Task: estimate the r2SCAN+rVV10 result for C11H9F3RuS (P-1).
Answer: electron mass (at 9° from [111]) 5.0 m_e, electron mass (at 32° from the normal to the bc plane) 17 m_e and electron mass (at 15° from [11−1]) 24 m_e

Q: What does DFT-r2SCAN give for Rh4Zn (I4/m) (remark: metallic, and in good metals electrons carry most of the heat)?
A: The bulk over shear modulus is 2.14, the longitudinal sound speed is 5.82 km/s, the transverse sound speed is 3.12 km/s, the mean sound speed is 3.48 km/s, the Debye temperature is 434 K and the minimum lattice thermal conductivity is 1.2 W/(m K).

Task: estimate the r2SCAN+rVV10 result for C14H6K2O18Tb2 (P-1).
Answer: mean electron mass 4.60 electron masses

Q: What does DFT-r2SCAN give for Cr3MnB4 (Pmm2) (remark: metallic, and in good metals electrons carry most of the heat)?
A: The bulk over shear modulus is 1.21, the longitudinal sound speed is 9.46 km/s, the transverse sound speed is 5.93 km/s, the mean sound speed is 6.53 km/s, the Debye temperature is 960 K and the minimum lattice thermal conductivity is 2.9 W/(m K).

Q: What does r2SCAN+SOC give for Rb2PdH4 (P42/mnm)?
A: The valence spin splitting is 0.00 meV, the valence spin splitting coefficient α is 0.00 eV Å, the conduction spin splitting is 0.00 meV and the conduction spin splitting coefficient α is 0.00 eV Å.

Q: What does DFT-r2SCAN give for Nb2V3Fe (P63/mmc)?
A: The states at the Fermi level per eV per atom of its element (Nb 4d) is 0.57, the states at the Fermi level per eV per atom of its element (V 3d) is 0.73 and the states at the Fermi level per eV per atom of its element (Fe 3d) is 0.64.

Task: estimate the DFT-r2SCAN result for Y2PdSi3 (Fmmm).
Answer: elastic constant (C44) 79.1 GPa, elastic constant (C55) 60.8 GPa and elastic constant (C66) 59.3 GPa

Task: estimate the r2SCAN shifted to the HSE06 gap result for Dy2Cu(SO4)2(TeO3)2 (P-1).
Answer: refractive index at 589 nm (at 34° from c) 1.74, refractive index at 589 nm (at 56° from b) 1.81 and refractive index at 589 nm (at 8° from a) 1.83

Q: What does DFT-r2SCAN give for CaLa2Mg6 (P6/mmm)?
A: The interband ε2 (3 eV) is 6.7 and the interband ε2 (5 eV) is 3.7.

Task: estimate the DFT-r2SCAN result for Pd2HfGe (Cmcm).
Answer: mean Bader charge (Pd) -0.80 e, mean Bader charge (Hf) 1.79 e and mean Bader charge (Ge) -0.19 e

Task: estimate the DFT-r2SCAN result for MnPd14Sn (P4/mmm).
Answer: shear modulus 48.3 GPa, Young's modulus 133 GPa, Poisson ratio 0.37, density 11.4 g/cm³, hydrostatic bulk modulus 175 GPa and universal anisotropy index 1.8

Q: What does r2SCAN+rVV10 give for Ca3In2As4 (Pnnm)?
A: The bulk modulus is 51 GPa.

Task: estimate the DFT-r2SCAN result for BaPdZnSn2 (I-4m2).
Answer: field gradient Vzz (Ba) 0.37 ×10²¹ V/m², field gradient's asymmetry (Ba) 0.00, quadrupole coupling size (Ba) 2.08 MHz, highest NQR line (Ba) 1.04 MHz, field gradient Vzz (Pd) -1.14 ×10²¹ V/m² and field gradient's asymmetry (Pd) 0.00

Task: estimate the DFT-r2SCAN result for AlH2P3O10 (P21/c).
Answer: elastic constant (C44) 35.0 GPa, elastic constant (C55) 28.7 GPa, elastic constant (C66) 43.7 GPa, elastic constant (C15) -13.5 GPa, elastic constant (C25) 0.0 GPa and elastic constant (C35) -16.6 GPa

Task: estimate the DFT-r2SCAN result for ScZr2Ru (Immm).
Answer: colour CIELAB (L*) 79, colour CIELAB (a*) -2, colour CIELAB (b*) 2 and colour CIELAB (C*) 3

Task: estimate the DFT-r2SCAN result for Sc4ZrNi5 (P4/mmm).
Answer: energy of formation -0.44 eV per atom

Task: estimate the DFT-r2SCAN result for LaYZn2In2 (P-3m1).
Answer: shear modulus 45.7 GPa, Young's modulus 111 GPa, Poisson ratio 0.21, density 6.70 g/cm³, hydrostatic bulk modulus 63.0 GPa and universal anisotropy index 0.38

Task: estimate the DFT-HSE06 result for Sr5CaBr12 (C2/m).
Answer: computed band gap 5.52 eV

Q: What does DFT-r2SCAN give for CaCo2Ga (P63/mmc)?
A: The width of hyperbolic range is 0.64 eV and the mean interband ε2 from 800 to 2500 nm is 13.

Task: estimate the DFT-r2SCAN result for CaRh2Al9 (I41/amd).
Answer: nearest neighbours (Rh–Al) 2.58 Å and nearest neighbours (Ca–Al) 3.30 Å

Task: estimate the DFT-r2SCAN result for Sc4MgAg3 (Pmmm).
Answer: bulk modulus 77 GPa

Task: estimate the r2SCAN+U result for La2CuRhO6 (P-1).
Answer: mean Bader basin volume (La) 17.4 Å³, mean Bader basin volume (Cu) 8.7 Å³, mean Bader basin volume (Rh) 10.7 Å³ and mean Bader basin volume (O) 11.7 Å³

Task: estimate the DFT-r2SCAN result for NiRh4In5 (P4/mmm).
Answer: width of hyperbolic range 0.00 eV and mean interband ε2 from 800 to 2500 nm 25

Q: What does r2SCAN+rVV10 give for Al2SnSe4 (Cccm)?
A: The computed band gap is 2.00 eV.

Task: estimate the DFT-r2SCAN result for TaRhIrPt (Pmmm).
Answer: nearest neighbours (Rh–Pt) 2.75 Å and nearest neighbours (Ta–Ir) 2.75 Å

Q: What does r2SCAN+rVV10 give for C16H12CdN2O8 (P2/c)?
A: The energy of formation is -0.43 eV per atom.

Q: What does DFT-r2SCAN give for Cu2Mg11O13 (C2/m)?
A: The elastic constant (C44) is 137 GPa, the elastic constant (C55) is 92.7 GPa, the elastic constant (C66) is 141 GPa, the elastic constant (C15) is -29.0 GPa, the elastic constant (C25) is -1.9 GPa and the elastic constant (C35) is -26.9 GPa.

Q: What does r2SCAN+rVV10 give for C11H6AgNO4 (P-1)?
A: The mean Bader basin volume (Ag) is 19.1 Å³, the mean Bader basin volume (C) is 8.5 Å³, the mean Bader basin volume (O) is 16.0 Å³, the mean Bader basin volume (N) is 13.2 Å³ and the mean Bader basin volume (H) is 5.4 Å³.

Q: What does r2SCAN+SOC give for C7H13N3O3 (P21)?
A: The valence spin splitting is 0.00 meV and the conduction spin splitting is 0.00 meV.

Q: What does r2SCAN+rVV10 give for Ca4SbNSe (Cmcm)?
A: The mean electron mass is 0.38 electron masses.

Task: estimate the DFT-r2SCAN result for CoP (Cmc21).
Answer: interband ε2 (3 eV) 17 and interband ε2 (5 eV) 14

Q: What does DFT-r2SCAN give for Ba4SrAl5Ge (P-6m2)?
A: The quadrupole coupling size (Ge) is 8.29 MHz and the highest NQR line (Ge) is 1.38 MHz.